CuNiCo₄ (P-6, hexagonal); hybrid DFT (HSE06); computed electronic band gap 0.0 eV
PtGe₆S₂Se₅ (C2/m, monoclinic), under 2 GPa pressure; WC; computed electronic band gap 0.0 eV
ordered AlTe₀.₅Se₀.₅ (P-3m1, trigonal); GW (G₀W₀@r²SCAN); computed electronic band gap 1.9 eV
NbSn2PtSe8 (P2/m), on the lattice of NbSn2PtS8; rev-vdW-DF2; computed electronic band gap 0.0 eV
ordered In₀.₆Ga₀.₄Sb (I-4m2, tetragonal); hybrid DFT (HSE06); computed electronic band gap 0.3 eV
HfAu₂BaS₄ (I222, orthorhombic), using the BaAu₂HfSe₄ cell parameters; hybrid DFT (HSE06); computed electronic band gap 2.4 eV
ZnC₂N₂S₂ (C2/c, monoclinic); B3LYP; computed electronic band gap 3.9 eV
Zr₅RuN₅ (C2/m, monoclinic); rMS-RPBEl; computed electronic band gap 0.0 eV
InCuSb (I4mm, tetragonal), using the AgInSb cell parameters; HSE03; computed electronic band gap 0.0 eV
In₂Au₂Sb (P3m1, trigonal), under 3 GPa pressure; revTPSS; computed electronic band gap 0.0 eV
C5H4N2S2 (P21/m); r²SCAN+D3(BJ); computed electronic band gap 0.8 eV
Y3Ta2N5O2 (I4/mmm); hybrid DFT (HSE06); computed electronic band gap 1.3 eV
NiAs-type chromous sulfide, using the TiS cell parameters; MS-PBEl; computed electronic band gap 0.0 eV
VNbF₆ (I4/mmm, tetragonal), -1% equibiaxial strain in (110); DFT (PBEsol); computed electronic band gap 0.0 eV
MoNbSe₄ (Amm2, orthorhombic); DFT-LDA; computed electronic band gap 0.0 eV
Al₂GaIn₃Sb₆ (Pm, monoclinic); DFT (r2SCAN); computed electronic band gap 0.5 eV
YAuSnS3 (Cmcm), -0.75% biaxial strain in the (001) plane; SCAN; computed electronic band gap 0.9 eV
CF4 (Cmc21), at 2 GPa; r²SCAN+D3(BJ); computed electronic band gap 10.7 eV
SnNa₂MgS₄ (I-4, tetragonal), using the MgNa₂SnSe₄ cell parameters; DSH; computed electronic band gap 4.3 eV
inverse spinel dimagnesium titanate (Imma, orthorhombic); DFT (r2SCAN); computed electronic band gap 3.2 eV
CdIn₂S₄ (cadmium thioindate) (R3m, rhombohedral); HSE06+D3(BJ); computed electronic band gap 0.4 eV [observed: CdIn2S4 (spinel, Fd-3m): band gap 2.3 eV]
InCs₂Sb (P2₁/m, monoclinic), uniaxially strained by +1% along [010]; AM05; computed electronic band gap 0.3 eV
Ni₅Ti (C2/m, monoclinic); DFT-LDA; computed electronic band gap 0.0 eV
B1 barium monosulfide, ε_biax = +2.4% in the (111) plane, all other strains zero; hybrid DFT (HSE06); computed electronic band gap 3.2 eV [observed: unstrained BaS (rock salt, Fm-3m): band gap 3.78 eV (indirect)]